Simulation summary

Calculations on Hf4PdCu in P4/mmm with r2SCAN meta-GGA yield a mean imaginary relative permittivity ε″ due to interband transitions in the 800–2500 nm range of 40.8, an average 700–1350 nm optical absorption per particle volume for a small spherical nanoparticle in water of 5.0 μm² per μm³ and an average 400–700 nm optical absorption per particle volume for a small spherical nanoparticle in water of 13.0 μm² per μm³.
With r2SCAN meta-GGA, we obtain for Ca2Pd2Bi in Fdd2 a mean imaginary relative permittivity ε″ due to interband transitions in the 800–2500 nm range of 28.6, an average 700–1350 nm optical absorption per particle volume for a small spherical nanoparticle in water of 7.0 μm² per μm³ and an average 400–700 nm optical absorption per particle volume for a small spherical nanoparticle in water of 23.0 μm² per μm³.
With r2SCAN meta-GGA, we obtain for Ba3Pd2Au3 in P-62m a mean imaginary relative permittivity ε″ due to interband transitions in the 800–2500 nm range of 16.3, an average 700–1350 nm optical absorption per particle volume for a small spherical nanoparticle in water of 8.7 μm² per μm³ and an average 400–700 nm optical absorption per particle volume for a small spherical nanoparticle in water of 22.1 μm² per μm³.
Calculations on orthorhombic Pt2MnSi in Pmmm, #47 with r2SCAN meta-GGA yield a mean imaginary relative permittivity ε″ due to interband transitions in the 800–2500 nm range of 39.3, an average 700–1350 nm optical absorption per particle volume for a small spherical nanoparticle in water of 4.1 μm² per μm³ and an average 400–700 nm optical absorption per particle volume for a small spherical nanoparticle in water of 15.4 μm² per μm³.
Calculations on cubic Fe7Co in Im-3m, #229 with r2SCAN meta-GGA yield a mean imaginary relative permittivity ε″ due to interband transitions in the 800–2500 nm range of 20.6, an average 700–1350 nm optical absorption per particle volume for a small spherical nanoparticle in water of 6.2 μm² per μm³ and an average 400–700 nm optical absorption per particle volume for a small spherical nanoparticle in water of 14.5 μm² per μm³.
Calculations on LaMnPN in P4/nmm with r2SCAN meta-GGA yield a mean imaginary relative permittivity ε″ due to interband transitions in the 800–2500 nm range of 11.4, an average 700–1350 nm optical absorption per particle volume for a small spherical nanoparticle in water of 8.2 μm² per μm³ and an average 400–700 nm optical absorption per particle volume for a small spherical nanoparticle in water of 15.8 μm² per μm³.
Calculations on orthorhombic Sr3ZnGa in Cmcm, #63 with r2SCAN+rVV10 yield a mean imaginary relative permittivity ε″ due to interband transitions in the 800–2500 nm range of 36.2, an average 700–1350 nm optical absorption per particle volume for a small spherical nanoparticle in water of 6.7 μm² per μm³ and an average 400–700 nm optical absorption per particle volume for a small spherical nanoparticle in water of 35.9 μm² per μm³.
Calculations on tetragonal Ti2NbGe2 in P4/mbm, #127 with r2SCAN meta-GGA yield a mean imaginary relative permittivity ε″ due to interband transitions in the 800–2500 nm range of 33.8, an average 700–1350 nm optical absorption per particle volume for a small spherical nanoparticle in water of 5.25 μm² per μm³ and an average 400–700 nm optical absorption per particle volume for a small spherical nanoparticle in water of 13.5 μm² per μm³.